Simulation summary

compound	case	theory	remark	result
amorphous In-Ga-Zn oxide (In:Ga:Zn = 4:1:1)	O atom (bonded to 3 In; 2.81 Å from the defect) at an O vacancy (charge 0; the missing O was bonded to 3 In; nearest metals In at 1.5 Å, In at 1.9 Å, In at 2.9 Å, In at 3.5 Å and In at 3.7 Å)	HSE06 on r2SCAN geometries	such values missed their lab check; a learned potential made the glass; the structure isn't a minimum in HSE06	quadrupole coupling C_Q of ¹⁷O 6.08 MHz
Cl-covered Si(001)-2×1	reaction SiH4(g) + Cl* → SiH3* + HCl(g) (exchange with a surface group; the two bonds swap partners) at a surface Ge atom next to Si, 2.36 nm² cell	RPBE//r2SCAN+rVV10	not checked against measurements; a higher saddle may lie on the way; other bonds change too; the saddle covers only a later part of the step	activation barrier (from the adsorbed state) 2.25 eV; transition-state energy (relative to the separated reactants) 2.33 eV; reverse barrier (from the adsorbed products) 1.10 eV
the reaction BHN(CH3)2* → N(CH3)2* + BH* on Mo(321)	-	optB88-vdW//rev-vdW-DF2	the same calculation in rev-vdW-DF2 missed its lab check	activation barrier from the adsorbed reactant 0.86 eV
gaseous Ru(PhEt)⁺	cation of: (ethylbenzene)ruthenium	ωB97M-V//ωB97X-D3(BJ)	-	ground-state spin multiplicity 2